Calculated properties

[revPBE0] calcium monophosphide (P-6m2): calculated smallest direct gap = 2.465 eV
[r²SCAN] LaIrAl (P-62m): density = 9.457 g/cm³, mean distance to the nearest neighbour = 2.818 Å, lattice constant a = 7.128 Å, lattice constant c = 4.287 Å, mean distance from the Ir site to its first shell of neighbours = 2.893 Å